Simulation summary

Calculations on the nearest metal to an H on metal at interstitial H (charge -1) in amorphous ternary oxide containing gallium and zinc in a mole ratio of 5 to 1 with r²SCAN ΔSCF (remark: not checked against measurements; a learned potential made the glass; without the cell's charged background, about 0.2 eV higher per unit of positive charge; some sites include a lasting rearrangement of the glass; most sites probably have a lower form) yield a lowest Zn 2p chemical shift from the mean zinc binding energy in the defect-free film (6 sites where the atom is zinc) of -0.28 eV and a highest Zn 2p core-level shift among 6 Zn sites, relative to the mean Zn 2p binding energy of the defect-free film of 0.58 eV.
Calculations on polar o-HfO2 co-doped on the cation sublattice with Y (6.25%) and Nb (6.25%) ((001) thin film, in-plane biaxial strain 0%, one Hf28Y2Nb2O64 quasirandom supercell, homogeneous ferroelectric switching along the Pbcm path in which O²⁻ penetrates the cation planes) with r²SCAN (remark: the same calculation in r2SCAN+rVV10 missed its lab check; real films switch at far lower fields) yield an intrinsic coercive field from the maximum slope of the switching path, forward of 18.3 MV/cm and an intrinsic coercive field for backward switching, from the steepest slope of the energy path of 18.1 MV/cm.